DFT results

crystal; system; functional; remark; result
Si(110) with every atop Si site capped by one H atom; ordered monolayer of the alkene C14H28 (Si-H* + R-CH=CH2 → Si-CH2CH2R*, R = dodecyl), areal density 4.79 nm⁻², 2-molecule supercell; optB88-vdW on rev-vdW-DF2 geometries; not checked against measurements; grafting energy per molecule from the vapour onto the ungrafted surface (favourable when negative) -2.70 eV
Co(0001) (clean surface); ordered monolayer of the carboxylic acid C7HF5O2 (R-COOH → RCOO* + ½ H2, R = pentafluorophenyl), areal density 3.17 nm⁻², 2-molecule supercell; optB88-vdW on rev-vdW-DF2 geometries; not checked against measurements; grafting energy per molecule from the vapour onto the ungrafted surface (favourable when negative) -1.70 eV
bare Re(0001); ordered monolayer of the amine C12H27N (R-NH2 → RNH2*, R = dodecyl), 4.36 molecules per nm², 2 per cell; BEEF-vdW on rev-vdW-DF2 geometries; not checked against measurements; "grafting energy per molecule from the vapour onto the ungrafted surface (favourable when negative) -1.34 eV; work function of the unfunctionalized surface 5.24 eV"
bare AlN(10-10); ordered monolayer of the alcohol C8H18O (R-OH → RO* + H*, R = octyl, H* on a surface anion), 4.32 molecules per nm², 2 per cell; rev-vdW-DF2; not checked against measurements; "grafting energy per molecule from the vapour onto the ungrafted surface (favourable when negative) -3.71 eV; monolayer formation energy per unit area from the uncoated surface and the gas (negative if favourable) -16.0 eV/nm²"
pristine NiAl(110); ordered monolayer of the carboxylic acid C13H10O2 (R-COOH → RCOO* + ½ H2, R = biphenyl-4-yl), areal density 3.46 nm⁻², 2-molecule supercell; rev-vdW-DF2; not checked against measurements; "grafting energy per molecule from the vapour onto the ungrafted surface (favourable when negative) -2.09 eV; monolayer formation energy per unit area from the uncoated surface and the gas (negative if favourable) -7.2 eV/nm²; work function of the unfunctionalized surface 4.89 eV"
bare θ-TaN(0001), ending in Ta; ordered monolayer of the thiol C8H18S (R-SH → RS* + ½ H2, R = octyl), 3.84 molecules per nm², 2 per cell; r2SCAN+rVV10 on rev-vdW-DF2 geometries; "not checked against measurements; the uncoated surface has a lower, rebuilt form"; grafting energy per molecule from the vapour onto the ungrafted surface (favourable when negative) -3.76 eV
pristine MgO(100); ordered monolayer of the carboxylic acid C9H18O2 (R-COOH → RCOO* + H*, R = octyl, H* on a surface anion), areal density 3.79 nm⁻², 1-molecule supercell; optB88-vdW on rev-vdW-DF2 geometries; not checked against measurements; grafting energy per molecule from the vapour onto the ungrafted surface (favourable when negative) -2.36 eV
bare Ni(111); ordered monolayer of the thiol C6H6S (R-SH → RS* + ½ H2, R = phenyl), 4.81 molecules per nm², 2 per cell; optB88-vdW on rev-vdW-DF2 geometries; not checked against measurements; grafting energy per molecule from the vapour onto the ungrafted surface (favourable when negative) -1.96 eV
pristine RuAl(110); ordered monolayer of the alcohol C8H18O (R-OH → RO* + ½ H2, R = octyl), areal density 3.99 nm⁻², 1-molecule supercell; optB88-vdW on rev-vdW-DF2 geometries; "not checked against measurements; r2SCAN+rVV10's magnetism here may be an artefact"; grafting energy per molecule from the vapour onto the ungrafted surface (favourable when negative) -1.98 eV
β-Si3N4(0001) with OH at 6.0 × 10¹⁴ cm⁻² and NH at 6.0 × 10¹⁴ cm⁻²; ordered monolayer of the silanetriol C7H10O3Si (O-H* + R-Si(OH)3 → O-Si(OH)2R* + H2O, R = benzyl), areal density 2 nm⁻², 1-molecule supercell; BEEF-vdW on rev-vdW-DF2 geometries; "not checked against measurements; the silanes aren't cross-linked; the uncoated surface has a lower, rebuilt form"; grafting energy per molecule from the vapour onto the ungrafted surface (favourable when negative) -0.79 eV
bare Pt(111); ordered monolayer of the sulfonic acid C10H5F17O3S (R-SO3H → RSO3* + ½ H2, R = 1H,1H,2H,2H-perfluorodecyl), 2.5 molecules per nm², 1 per cell; optB88-vdW on rev-vdW-DF2 geometries; not checked against measurements; grafting energy per molecule from the vapour onto the ungrafted surface (favourable when negative) -1.51 eV
pristine GaN(10-10); ordered monolayer of the thiol C6H6S (R-SH → RS* + H*, R = phenyl, H* on a surface anion), areal density 2.43 nm⁻², 2-molecule supercell; r2SCAN+rVV10 on rev-vdW-DF2 geometries; not checked against measurements; grafting energy per molecule from the vapour onto the ungrafted surface (favourable when negative) -3.51 eV
clean wz-ZnO(10-10) surface; ordered monolayer of the carboxylic acid C8H8O2 (R-COOH → RCOO* + H*, R = benzyl, H* on a surface anion), areal density 3.98 nm⁻², 2-molecule supercell; BEEF-vdW on rev-vdW-DF2 geometries; not checked against measurements; grafting energy per molecule from the vapour onto the ungrafted surface (favourable when negative) -2.17 eV
Ir(111) (clean surface); ordered monolayer of the thiol C12H23F3S (R-SH → RS* + ½ H2, R = 12,12,12-trifluorododecyl), areal density 3.14 nm⁻², 1-molecule supercell; r2SCAN+rVV10 on rev-vdW-DF2 geometries; "not checked against measurements; a thicker slab probably binds a little more strongly"; grafting energy per molecule from the vapour onto the ungrafted surface (favourable when negative) -3.03 eV
bare WC(0001), ending in W; ordered monolayer of the carboxylic acid C11H5F17O2 (R-COOH → RCOO* + ½ H2, R = 1H,1H,2H,2H-perfluorodecyl), areal density 2.28 nm⁻², 1-molecule supercell; optB88-vdW on rev-vdW-DF2 geometries; "not checked against measurements; a carboxylate has bent over, and binds through its carbon too"; grafting energy per molecule from the vapour onto the ungrafted surface (favourable when negative) -2.83 eV
pristine TiC(100); ordered monolayer of the thiol C18H38S (R-SH → RS* + ½ H2, R = octadecyl), areal density 4.29 nm⁻², 2-molecule supercell; r2SCAN+rVV10 on rev-vdW-DF2 geometries; not checked against measurements; "grafting energy per molecule from the vapour onto the ungrafted surface (favourable when negative) -2.20 eV; work function of the unfunctionalized surface 4.55 eV"
bare Nb(110); ordered monolayer of the thiol C18H38S (R-SH → RS* + ½ H2, R = octadecyl), 4.34 molecules per nm², 1 per cell; rev-vdW-DF2; not checked against measurements; "grafting energy per molecule from the vapour onto the ungrafted surface (favourable when negative) -4.19 eV; monolayer formation energy per unit area from the uncoated surface and the gas (negative if favourable) -18.2 eV/nm²; work function of the unfunctionalized surface 4.68 eV"
bare α-Al2O3(0001); ordered monolayer of the carboxylic acid C8H8O2 (R-COOH → RCOO* + H*, R = benzyl, H* on a surface anion), 3.41 molecules per nm², 2 per cell; rev-vdW-DF2; not checked against measurements; "grafting energy per molecule from the vapour onto the ungrafted surface (favourable when negative) -2.70 eV; monolayer formation energy per unit area from the uncoated surface and the gas (negative if favourable) -9.2 eV/nm²"
Cu(100) (clean surface); ordered monolayer of the carboxylic acid C7H5F9O2 (R-COOH → RCOO* + ½ H2, R = 1H,1H,2H,2H-perfluorohexyl), areal density 2.25 nm⁻², 1-molecule supercell; BEEF-vdW on rev-vdW-DF2 geometries; not checked against measurements; "grafting energy per molecule from the vapour onto the ungrafted surface (favourable when negative) -1.02 eV; work function of the unfunctionalized surface 4.73 eV"
bare monoclinic ZrO2(001); ordered monolayer of the sulfonic acid C10H5F17O3S (R-SO3H → RSO3* + H*, R = 1H,1H,2H,2H-perfluorodecyl, H* on a surface anion), 2.48 molecules per nm², 2 per cell; optB88-vdW on rev-vdW-DF2 geometries; "not checked against measurements; the surface may rebuild to a lower form; includes a rearrangement of the surface"; grafting energy per molecule from the vapour onto the ungrafted surface (favourable when negative) -3.99 eV
Al(111) (clean surface); ordered monolayer of the carboxylic acid C11H5F17O2 (R-COOH → RCOO* + ½ H2, R = 1H,1H,2H,2H-perfluorodecyl), areal density 2.9 nm⁻², 1-molecule supercell; optB88-vdW on rev-vdW-DF2 geometries; "not checked against measurements; a thicker slab binds a little more weakly"; grafting energy per molecule from the vapour onto the ungrafted surface (favourable when negative) -3.07 eV
bare Ru(0001); ordered monolayer of the phosphonic acid C18H39O3P (R-PO(OH)2 → RPO3* + H2, R = octadecyl), 3.17 molecules per nm², 1 per cell; BEEF-vdW on rev-vdW-DF2 geometries; not checked against measurements; "grafting energy per molecule from the vapour onto the ungrafted surface (favourable when negative) -2.47 eV; work function of the unfunctionalized surface 5.23 eV"
Ta(110) (clean surface); ordered monolayer of the thiol C12H23F3S (R-SH → RS* + ½ H2, R = 12,12,12-trifluorododecyl), areal density 3.26 nm⁻², 1-molecule supercell; optB88-vdW on rev-vdW-DF2 geometries; not checked against measurements; grafting energy per molecule from the vapour onto the ungrafted surface (favourable when negative) -4.27 eV
clean rutile TiO2 (110) surface; ordered monolayer of the alcohol C18H38O (R-OH → RO* + H*, R = octadecyl, H* on a surface anion), areal density 3.49 nm⁻², 2-molecule supercell; rev-vdW-DF2; "not checked against measurements; sensitive to the slab's thickness; protons moved, so the layer isn't quite the equation's product"; "grafting energy per molecule from the vapour onto the ungrafted surface (favourable when negative) -2.65 eV; monolayer formation energy per unit area from the uncoated surface and the gas (negative if favourable) -9.3 eV/nm²"